compound & case & method & remark & result \\
\hline
strained Si(001)-2x1:H (+1.5% in-plane, negative for compression) & neutral C atom on Si's site, 2.44 nm² cell & rev-vdW-DF2//r2SCAN+rVV10 & r2SCAN+rVV10 missed its lab check & segregation energy from the ninth to the sixth atomic layer, negative if favourable -0.03 eV \\
hydrogen-covered germanium (001) 2×1 surface & neutral Sb atom on Ge's site, 1.28 nm² cell & rev-vdW-DF2//r2SCAN+rVV10 & r2SCAN+rVV10 missed its lab check & segregation energy from the ninth to the sixth atomic layer, negative if favourable -0.05 eV; segregation energy from the ninth atomic layer to the top atomic layer, with that site's H gone to the gas as ½ H2 (negative if favourable) -1.14 eV \\
clean Ge(001)-(2×1) surface & neutral Al atom on Ge's site, 1.28 nm² cell & rev-vdW-DF2//r2SCAN+rVV10 & r2SCAN+rVV10 missed its lab check; may include the trapping of the dopant's carrier & segregation energy from the ninth to the sixth atomic layer, negative if favourable -0.01 eV \\
chlorine-covered silicon (001) 2×1 surface & neutral As atom on Si's site, 2.36 nm² cell & r2SCAN+rVV10 & this method missed its lab check & segregation energy from the ninth to the sixth atomic layer, negative if favourable 0.01 eV; segregation energy from the ninth atomic layer to the top atomic layer, with that site's Cl gone to the gas as ½ Cl2 (negative if favourable) 0.85 eV \\
clean Ge(001)-(2×1) surface & neutral Si atom on Ge's site, 1.28 nm² cell & HSE06-D3(BJ)//r2SCAN+rVV10 & r2SCAN+rVV10 missed its lab check & segregation energy from the ninth to the sixth atomic layer, negative if favourable 0.00 eV \\
clean Si(001)-2×1 at an in-plane strain of −1.5% & neutral Sn atom on Si's site, 2.29 nm² cell & HSE06-D3(BJ)//r2SCAN+rVV10 & r2SCAN+rVV10 missed its lab check & segregation energy from the ninth to the sixth atomic layer, negative if favourable -0.02 eV \\